Simulation summary

Calculations on CsNaSn2Br6 [R3] with r2SCAN+rVV10 yield a quadrupole coupling size (Na) of 0.227 MHz and a highest NQR line (Na) of 0.113 MHz.